Calculated properties

Calculations on Cl on the O site in Hf3SiO8 in I-42m (lattice site 8i, frac. coords [0.2, 0.2, 0.42]) with r2SCAN with HSE06 band edges (remark: further charges may be stable) yield a free-to-bound emission linewidth at 300 K (hole capture in charge state 0) of 0.61 eV. Calculations on a dilute solid solution of molybdenum in Zr6Co16Si7 in Fm-3m with DFT (r2SCAN) (remark: it replaces Zr; with a chemical potential of -1.74 eV for the replaced atom) yield a solution energy referenced to the solute's elemental chemical potential of -0.04 eV. With r2SCAN with HSE06 band edges, we obtain for a H interstitial in BeP2 in C2/c a (+/-) CTL above the VBM of 1.19 eV and a (+/-) CTL below the CBM of 0.36 eV. With DFT (r2SCAN), we obtain for a (101) slab of FeCo2Ge2 in Pmma (terminated by a half layer of Ge over FeCo) a work function Φ of 4.39 eV. With hybrid DFT (HSE06), we obtain for interstitial Se in Cu2MoSe4 in P-42m a (+/0) CTL above the VBM of 0.39 eV and a (+/0) CTL below the CBM of 0.96 eV. Calculations on a (110) slab of LaYV2O8 in I-4m2 (terminated by 2 O over YV, from the bulk band edges) with hybrid DFT (HSE06) yield a conduction band minimum below the vacuum level of 4.45 eV. With DFT (r2SCAN), we obtain for a neutral vacancy on the Mn sublattice in C1b MnAuSn (Mn-rich limit) an unrelaxed E_form of 1.32 eV and a change in net magnetic moment of -5 μ_B. Calculations on a (100) slab of perovskite SmNiO3 in Pnma (terminated by 2 O over Sm) with DFT (r2SCAN) yield a work function Φ of 5.77 eV.